DFT results

| compound | symmetry | system | method | remark | result |
|---|---|---|---|---|---|
| a-InZnO (In:Zn = 1:3) | - | O atom (bonded to 4 Zn; 3.39 Å from the defect) at an O vacancy (charge 0; the missing O was bonded to 4 Zn; nearest metals Zn at 1.6 Å, Zn at 1.8 Å, Zn at 1.9 Å, Zn at 2.1 Å and Zn at 3.5 Å) | LAK on r2SCAN geometries | such values missed their lab check; a learned potential made the glass | ¹⁷O QCC (C_Q) -1.05 MHz |
| GaN(0001) with every outermost Ga singly capped (NH2:NH3 = 3:1) | - | etch step *Ga + *NH2 + HF(g) + HF(g) → *Ga-F + HF(g) + NH3(g) (HF turning NH2 into NH3, with a second HF as the proton's relay), cell area 1.05 nm² | r2SCAN+rVV10 | the polar slab has an unscreened field | zero-point vibrational energy correction to the overall reaction energy, separated reactants to separated products 0.01 eV |
| the reaction Al(CH3)2Cl* → Al(CH3)2* + Cl* on Al/Rh-terminated RhAl(110) precovered with 7.9 CH3 per nm² | - | 1.01 nm² cell | r2SCAN+rVV10//rev-vdW-DF2 | the same calculation in rev-vdW-DF2 missed its lab check on clean surfaces' barriers; the saddle has no imaginary mode on a rigid slab; the layer rearranges into a higher form than its reference, and a lower one may exist | E_a from the adsorbed reactant 2.23 eV; TS energy vs. gas-phase reactant 1.50 eV |
| alpha-quartz GeO2 | #152 | defect pair of silicon substituting for germanium and aluminum substituting for germanium, charge +1, spin 1, about C1 symmetry, nucleus: O with 1 Si at 1.60 Å and 1 Ge at 1.76 Å, 5.33 Å from the atom with the most spin | HSE06 | - | l = 1 component of the spin population in the atom's PAW sphere 0.066 electrons |
| a-GaZnO (Ga:Zn = 5:1) | - | Ga atom (neighbours O at 1.82, 1.83, 1.87 and 1.92 Å; nearest metal Ga at 2.98 Å; 2.06 Å from the defect) at an O vacancy (charge +2; the missing O was bonded to 3 Ga; nearest metals Ga at 2.0 Å, Ga at 2.1 Å, Ga at 2.7 Å, Ga at 2.9 Å and Ga at 3.3 Å) | LAK on r2SCAN geometries | such values missed their lab check; a learned potential made the glass; includes a lasting rearrangement of the glass | C_Q (e²qQ/h) of ⁷¹Ga 35.1 MHz; electric field gradient asymmetry parameter 0.25 |
| (101)-oriented alpha-cristobalite SiO2 with 4.9 Q3 Si-OH surface sites per nm² | - | band of the antisymmetric Si-O stretch of O bonded to two Si (2 modes per cell) at the reacting site after the step O-H* + SiPh(OMe)3 → O-SiPh(OMe)2* + MeOH, simulation cell of 1.6 nm² | rev-vdW-DF2 | the product may have lower forms | mean bond length ⟨r⟩ of the stretching bonds 1.626 angstrom |
| perovskite SrZrO3 with 1 Y for Zr and 1 Ta for Zr in 8 formula units | - | lowest arrangement found, stress-free, space group P-1 | PBEsol | not checked against measurements | minimum Γ-point optical phonon wavenumber (40-atom cell, without LO/TO splitting) 63 cm^-1; highest optic-mode wavenumber at the Brillouin-zone centre (cell of 40 atoms, LO–TO splitting omitted) 788 cm^-1 |
| Ta4N3 | I4/mmm | Sb on N's site, vacancy-ordered rock-salt structure, the lowest of the inequivalent sites | r2SCAN | not checked against measurements; the ideal crystal is unstable in this method | E_sol(Sb) vs. bulk Sb and N2 10.06 eV |